When CuHgInTe2S [P1] is calculated with GGA-PBEsol, the aggregate shear-wave velocity V_S is 1.698 km s⁻¹ and the θ_D from elastic constants is 187.1 K.

We ran GGA-PBEsol on Hg2Cd4TeSSe4 [Cm] and found that its aggregate shear-wave velocity V_S is 1.526 km s⁻¹ and its θ_D from elastic constants is 167.2 K.

When SrCaS6 [P-4] is calculated with BEEF-vdW, the aggregate shear-wave velocity V_S is 2.266 km s⁻¹ and the θ_D from elastic constants is 267.5 K.

We ran GGA-PBEsol on TiSn5In2O2 [I4/mmm] and found that its aggregate shear-wave velocity V_S is 1.125 km s⁻¹ and its θ_D from elastic constants is 135.1 K.

We ran PET-OMAD-S (machine-learned potential) on Sr6Te2S3Se [C2] and found that its aggregate shear-wave velocity V_S is 2.480 km s⁻¹ and its θ_D from elastic constants is 262.6 K.

When Li2CdSiSe2Te2 [Fmm2] is calculated with DFT-LDA, the aggregate shear-wave velocity V_S is 1.709 km s⁻¹ and the θ_D from elastic constants is 194.5 K.

When BeAg2SnTe3Se [P1] is calculated with MACE-MPA-0 (machine-learned potential), the aggregate shear-wave velocity V_S is 1.585 km s⁻¹ and the θ_D from elastic constants is 171.9 K.

When ZrTi3N4O2 [Cm] is calculated with GGA-PBEsol, the aggregate shear-wave velocity V_S is 4.511 km s⁻¹ and the θ_D from elastic constants is 665.3 K.

When Ba2CaSnSe3S [Pm] is calculated with PET-MAD-S 1.6 (machine-learned potential), the aggregate shear-wave velocity V_S is 2.330 km s⁻¹ and the θ_D from elastic constants is 245.8 K.

When BeCd3Se2Te2 [C2] is calculated with SevenNet-0 (machine-learned potential), the aggregate shear-wave velocity V_S is 1.564 km s⁻¹ and the θ_D from elastic constants is 170.4 K.

When MgTlInZnF6 [F-43m] is calculated with HISS+SOC, the aggregate shear-wave velocity V_S is 2.359 km s⁻¹ and the θ_D from elastic constants is 326.9 K.

When YTi3B8 [P6/mmm] is calculated with r²SCAN, the aggregate shear-wave velocity V_S is 6.987 km s⁻¹ and the θ_D from elastic constants is 1078 K.

We ran PET-MAD-S 1.6 (machine-learned potential) on Ra3Sr2CaSe3Te3 [Cm] and found that its aggregate shear-wave velocity V_S is 1.797 km s⁻¹ and its θ_D from elastic constants is 177.6 K.

When Cu2ZnGeSeS3 [Cm] is calculated with GGA-PBEsol, the aggregate shear-wave velocity V_S is 2.655 km s⁻¹ and the θ_D from elastic constants is 332.0 K.

We ran PET-MAD-S 1.6 (machine-learned potential) on Ba4H4At3Cl [I4mm] and found that its aggregate shear-wave velocity V_S is 1.442 km s⁻¹ and its θ_D from elastic constants is 152.2 K.

When Ca2Zn2S3Se [Pm] is calculated with GGA-PBEsol, the aggregate shear-wave velocity V_S is 2.098 km s⁻¹ and the θ_D from elastic constants is 244.6 K.